First-principles data

According to HSE06 hybrid DFT, P on O's site in MgO (space group Fm-3m) (charge +1, spin 1, about D3d symmetry, nucleus: P with 6 Mg at 2.35 Å, part of the defect and with the most spin) (remark: the isotropic part lacks core polarization) has a ³¹P A-tensor principal component of least magnitude of 128 MHz, an intermediate-magnitude principal value of the ³¹P hyperfine tensor of 128 MHz and a strongest principal phosphorus-31 hyperfine coupling of -270 MHz. According to HSE06 hybrid DFT, P_Si-P_Si in quartz (SiO₂) (space group P3₂21, trigonal) (charge +1, spin 1/2, about C1 symmetry, nucleus: P with 4 O at 1.50 to 1.55 Å, part of the defect, 3.19 Å from the atom with the most spin) (remark: this charge is never the stable one; the isotropic part lacks core polarization) has a ³¹P A-tensor principal component of least magnitude of 26.2 MHz, an intermediate-magnitude principal value of the ³¹P hyperfine tensor of 27.2 MHz and a strongest principal phosphorus-31 hyperfine coupling of 50.1 MHz. According to HSE06 hybrid DFT, O_P in GaP (charge 0, spin 1/2, about C3v symmetry, nucleus: P with 4 Ga at 2.36 to 2.38 Å, 8.03 Å from the atom with the most spin, mean of 6 alike) (remark: the isotropic part lacks core polarization) has a ³¹P A-tensor principal component of least magnitude of 6.49 MHz, an intermediate-magnitude principal value of the ³¹P hyperfine tensor of 6.56 MHz and a strongest principal phosphorus-31 hyperfine coupling of 8.66 MHz. At the HSE06 hybrid DFT level, Pᵢ in InP (charge +2, spin 1/2, about C3v symmetry, nucleus: P with 1 P at 2.34 Å and 4 In at 2.63 to 2.75 Å, 2.34 Å from the atom with the most spin, mean of 3 alike) (remark: this charge is never the stable one; the isotropic part lacks core polarization) shows a ³¹P A-tensor principal component of least magnitude of 34.7 MHz, an intermediate-magnitude principal value of the ³¹P hyperfine tensor of 35.3 MHz and a strongest principal phosphorus-31 hyperfine coupling of 110 MHz.